Computed values

crystal & case & functional & remark & result \\
\hline
t-HfO$_2$ (110) slab in vacuum (P42/nmc, 6 cation layers) & indexed on a 3.6 × 3.6 × 5.2 Å cell, bare, held to its symmetry & HSE06 on r2SCAN+rVV10 geometries & not checked against measurements; keeps its phase only while its symmetry is held & specific surface energy (mean of both faces) 1.86 J m⁻²; E$_{rel}$ (reference: bulk monoclinic P21/c) 658.4 meV per cation; magnitude of the vacuum potential step across the slab 0.00 eV \\
a free-standing (100) film of 6 cation layers cut from antipolar orthorhombic (Pbca) ZrO2 & indexed on a 10.1 × 5.3 × 5.1 Å cell, with 1 × (O replaced by 2 Cl) on each face per 27 Å² cell & PBEsol on r2SCAN+rVV10 geometries & not checked against measurements & specific surface energy (mean of both faces, relative to the crystal and free HCl and H2O at 0 K) 0.89 J m⁻²; excess energy over the bulk monoclinic (P21/c) polymorph and free HCl and H$_2$O molecules at 0 K 289.5 meV per cation; E(parent bulk) − E(monoclinic P21/c bulk) 41.0 meV per cation; reaction energy ΔE$_r$ of the pristine film with HCl, releasing H$_2$O, per O replaced by 2 Cl (negative if favourable) -1.392 eV; magnitude of the vacuum potential step across the slab 0.00 eV \\
free-standing (001) slab of antipolar orthorhombic (Pbca) Hf$_{0.5}$Zr$_{0.5}$O$_2$ with 6 cation layers & indexed on a 10.0 × 5.2 × 5.1 Å cell, Hf and Zr in alternate planes, bare & r2SCAN+rVV10 & not checked against measurements & specific surface energy (mean of both faces) 2.13 J m⁻²; E$_{rel}$ (reference: bulk monoclinic P21/c) 604.0 meV per cation; E(parent bulk) − E(monoclinic P21/c bulk) 22.0 meV per cation; magnitude of the vacuum potential step across the slab 0.00 eV \\
a free-standing (0001) film of 4 cation layers cut from wurtzite (P63mc) ZnO & 2×2 cell, with 2 × (OH⁻ added on the positive face and H⁺ added on the negative face) per 36 Å² cell & r2SCAN on r2SCAN+rVV10 geometries & not checked against measurements & specific surface energy (mean of both faces, relative to the crystal and free H2O at 0 K) 0.49 J m⁻²; total energy minus the energies of bulk wurtzite (B4, P63mc) and isolated H$_2$O at 0 K 138.6 meV per cation \\
free-standing (100) film of 5 cation layers cut from body-centred tetragonal (P42/mnm) GaN & indexed on a 5.5 × 5.5 × 3.2 Å cell, bare & one-shot HSE06 on r2SCAN+rVV10 orbitals and geometries & not checked against measurements & specific surface energy (mean of both faces) 1.20 J m⁻²; formation energy E$_f$ with respect to bulk wurtzite (P63mc) 365.2 meV per cation; energy of the crystal that it was cut from relative to the bulk wurtzite (P63mc) phase 104.0 meV per cation \\
isolated TiO$_2$(101) slab of 5 cation layers cleaved from bulk anatase (I41/amd) & bare & HSE06 on r2SCAN+rVV10 geometries & not checked against measurements & specific surface energy (mean of both faces) 0.60 J m⁻²; magnitude of the vacuum potential step across the slab 0.01 eV \\